First-principles data

lead titanium oxide PbTi3O7 (space group P2_1/m, no. 11), ε = -3% along [100], all other strain components zero by DFT (r2SCAN) → strain energy 9.222 meV/atom, uniaxial stress (+ tensile, − compressive) -7.807 GPa
rubidium yttrium bismuth hydride RbYBiH (space group R3m, no. 160), in the RbInBiH lattice by DFT (r2SCAN) → single-crystal elastic constant C33 42.32 GPa, single-crystal elastic constant C44 12.15 GPa, Poisson's ratio νH in the Hill approximation 0.378, polycrystalline P-wave velocity 2.800 km/s, polycrystalline transverse sound velocity 1.241 km/s, ΘD (elastic) 130.8 K
C3Br5AuClN (space group P2_1/m, no. 11) by r2SCAN+D4 (remark: doubtful: the cell's symmetry or starting geometry may have kept it from a lower structure) → direction-averaged hole mass mh (harmonic mean) 2.353 mₑ
tetragonal bismuth titanate by rev-vdW-DF2 → direction-averaged hole mass mh (harmonic mean) 1.563 mₑ
4H-gallium selenide, under uniaxial strain of +1.2% in the [1-100] direction by r2SCAN+D3(BJ) → strain energy 0.963 meV/atom, uniaxial stress (+ tensile, − compressive) 1.093 GPa
tantalum niobium bismuth phosphide TaNbBi2P2 (space group Pm, no. 6) by optB86b-vdW → D(E) averaged from about 0.4 eV below to about 0.4 eV above EF 0.496 states/eV per atom
VZrS2Se2 (space group P-3m1, no. 164) by r2SCAN+rVV10 → net spin moment 0.2 μ_B/atom
BeCdSSe (space group R3m, no. 160) by hybrid DFT (HSE06) → crystallographic density Dx 4.576 g/cm^3, mean NN distance 2.279 Å, unit-cell parameter a 3.864 Å, lattice constant c 39.15 Å, average Be-site bond length (4 nearest neighbors) 2.260 Å